First-principles data

Ru4Ir3 (#176) | r2SCAN | real relative permittivity (n² − k²) at 633 nm 3.9 | imaginary permittivity ε″ at 633 nm 43
Ca3N (#193) | r2SCAN+rVV10 | real relative permittivity (n² − k²) at 633 nm -3.3 | imaginary permittivity ε″ at 633 nm 1.8
CaLa3As4 (#221) | r2SCAN+rVV10 | real relative permittivity (n² − k²) at 633 nm 4.7 | imaginary permittivity ε″ at 633 nm 5.4
Sc5Rh2Pt (I4/mcm) | r2SCAN | real relative permittivity (n² − k²) at 633 nm -0.91 | imaginary permittivity ε″ at 633 nm 19
TiRuAl (#63) | r2SCAN | real relative permittivity (n² − k²) at 633 nm 9.6 | imaginary permittivity ε″ at 633 nm 21
In3Ga4Sn4 (#38) | r2SCAN | real relative permittivity (n² − k²) at 633 nm -44 | imaginary permittivity ε″ at 633 nm 23
ZrRhPdCu (#216) | r2SCAN | real relative permittivity (n² − k²) at 633 nm 0.71 | imaginary permittivity ε″ at 633 nm 20
Sc6GeTe3S2 (#12) | r2SCAN | real relative permittivity (n² − k²) at 633 nm 2.8 | imaginary permittivity ε″ at 633 nm 11